Simulation summary

crystal  space group  case  method  remark  result
Cu$_{2}$GeO$_{3}$  No. 9  (010) face, t$_{film}$ = 15.9 Å  r2SCAN+D3(BJ)  doubtful: the cells may differ in a second way, such as a distortion that only some of them made, so their differences needn't come from the stated change  ionisation energy 5.54 eV
K$_{2}$Ca$_{2}$SbBi  No. 99  -  HSE06 hybrid DFT  -  calculated largest eigenvalue gap in the neighborhood of the Fermi level 1.769 eV; calculated energy separation between the highest filled and lowest empty states 1.769 eV
AuPd$_{2}$Ba  No. 166  -  SCAN+rVV10  doubtful: it includes the strain energy of another functional's geometry  ΔE$_{f}$ -0.58 eV/atom
CoAg2Cu  Pmm2  -  r2SCAN+rVV10  doubtful: it includes the strain energy of another functional's geometry  ΔE$_{f}$ 0.33 eV/atom
Cr$_{5}$V  No. 65  (010) face, t$_{film}$ = 12.0 Å  HSE06 hybrid DFT  -  calculated electronic band gap 0.00 eV
Ti$_{2}$HfSiC$_{4}$  No. 156  (11$\bar{2}$0) face, t$_{film}$ = 8.4 Å  PET-MAD-S 1.6 (machine-learned potential)  -  surface energy per unit area 1.96 J/m^2
ordered In$_{0.5}$Ga$_{0.5}$Te  No. 156  sheet, thickness of 2 layers  HSE06+D3  -  energy of cleavage 0.18 J/m^2
AlAsSiS  No. 156  sheet, thickness of 3 layers  r2SCAN+D3(BJ)  doubtful  electron affinity 5.28 eV
NiCo$_{4}$Si$_{10}$  No. 139  -  v2-sregTM  -  density of electronic states g(E) within roughly 0.4 eV on either side of the Fermi level 0.293 states/eV per atom
Co$_{2}$Fe  No. 12  -  r2SCAN meta-GGA  -  magnetic moment per atom 2.16 Bohr magnetons per atom
MgO2  Pa-3  Al substituting for Mg, 1 in 16  DFT (PBEsol)  -  ΔE$_{sub}$ 1.07 eV
Al$_{3}$GaSc$_{2}$N$_{6}$  No. 156  V$_\text{Sc}$[0] (site 1 of 2), vs. pure elements, 48 atoms/cell  optB86b-vdW  doubtful: it includes the strain energy of another functional's geometry  defect formation energy 8.72 eV
CoAl$_{2}$Nb  No. 69  -  MACE-MPA-0 (machine-learned potential)  -  atomic volume 14.8 A^3/atom
ordered Cd$_{0.5}$Hg$_{0.25}$Mg$_{0.25}$Te  No. 1  -  HSE06 hybrid DFT  -  lattice constant a 4.630 angstrom; lattice constant b 8.000 angstrom; length of lattice vector c 8.002 angstrom; mass density 5.707 g/cm³; average nearest-neighbor distance ⟨d$_{NN}$⟩ 2.819 angstrom; average distance from Mg to its 4 nearest neighbors 2.800 angstrom
ordered Zr$_{0.5}$Ti$_{0.5}$Si$_{2}$  No. 2  (010) face, t$_{film}$ = 15.1 Å  HSEsol  doubtful: it includes the strain energy of another functional's geometry  surface energy per unit area 1.94 J/m^2
Sn$_{7}$Ge$_{4}$Si  No. 156  V$_\text{Ge}$[0] (site 2 of 4), calculated in a cell of 36 atoms  DFT (PBEsol)  -  density of electronic states g(E) within roughly 0.4 eV on either side of the Fermi level 0.255 states/eV per atom
AlGa$_{6}$N$_{7}$  No. 119  C$_\text{N}$ (site 2 of 4), 14.3% C substitution  HSEsol  doubtful: the run may have ended in a false, metastable or unconverged electronic or spin state  calculated largest eigenvalue gap in the neighborhood of the Fermi level 1.668 eV; cell spin magnetic moment 0.000 μ_B; maximum local spin moment 0.000 μ_B
Zr$_{6}$HfC$_{2}$N$_{5}$  No. 44  O$_\text{N}$ (site 4 of 5), 1 in every 10 substituted  r2SCAN meta-GGA  -  ΔE$_{sub}$ -1.64 eV
ordered Hg$_{0.5}$Zn$_{0.5}$Se$_{0.25}$Te$_{0.75}$  No. 1  -  Stillinger-Weber (force field)  -  atomic volume 29.5 A^3/atom
Ga$_{2}$Pd$_{2}$ScLa  No. 164  (10$\bar{1}$0) face, t$_{film}$ = 11.5 Å  r2SCAN meta-GGA  -  surface energy per unit area 1.55 J/m^2
TaTi  No. 65  (100) face, t$_{film}$ = 9.3 Å  r2SCAN meta-GGA  -  average nearest-neighbor distance ⟨d$_{NN}$⟩ 2.701 angstrom; smallest interatomic separation 2.643 angstrom
Cr$_{23}$C$_{6}$  No. 225  B$_\text{C}$, 1 in every 6 substituted  SCAN  doubtful: it includes the strain energy of another functional's geometry  ΔE$_{sub}$ -0.23 eV
ZrTa4C5  I4/mmm  (001) surface, 11.2 Å film  r2SCAN meta-GGA  -  average nearest-neighbor distance ⟨d$_{NN}$⟩ 2.180 angstrom; separation of the film's two opposite outermost atomic planes 9.109 angstrom; smallest interatomic separation 2.068 angstrom
Al$_{5}$Cu$_{2}$  -  (101) film, about 8 Å thick, with cobalt in place of the outermost copper  DFT (PBEsol)  -  magnetic moment per atom 0.09 Bohr magnetons per atom
CoAgCu4  P4mm  -  r2SCAN meta-GGA  -  density of electronic states g(E) within roughly 0.4 eV on either side of the Fermi level 0.452 states/eV per atom; spin polarisation near the Fermi level -35.99 %; maximum local spin moment 1.911 μ_B
WTiP$_{2}$  No. 164  (11$\bar{2}$0) face, t$_{film}$ = 11.2 Å  r2SCAN meta-GGA  -  surface energy per unit area 1.89 J/m^2
Cs$_{2}$TeCl$_{4}$Br$_{2}$  No. 139  (100) face, t$_{film}$ = 3.8 Å  HSEsol  -  calculated electronic band gap 3.53 eV
YCo2P2  P-3m1  neutral P vacancy, 30-atom cell  rMS-RPBEl  -  density of electronic states g(E) within roughly 0.4 eV on either side of the Fermi level 0.707 states/eV per atom
NbCo  Pnma  (001) surface, 5.0 Å film  GAM  -  density of electronic states g(E) within roughly 0.2 eV on either side of the Fermi level 1.046 states/eV per atom
Zr$_{11}$Y  No. 191  V$_\text{Zr}$[0] (next to 11 Zr), supercell of 36 atoms, under zirconium-rich conditions  DFT (PBEsol)  -  defect formation energy 1.13 eV
Hf2SnGeO8  Pm  -  HSE06 hybrid DFT  -  calculated largest eigenvalue gap in the neighborhood of the Fermi level 3.969 eV; calculated energy separation between the highest filled and lowest empty states 3.969 eV
BiZnTi$_{6}$  No. 187  Sb$_\text{Bi}$, 1 in every 6 substituted  N12  doubtful: the average over energy may be far from the value at the Fermi level itself, and can even change the other way  density of electronic states g(E) within roughly 0.4 eV on either side of the Fermi level 1.301 states/eV per atom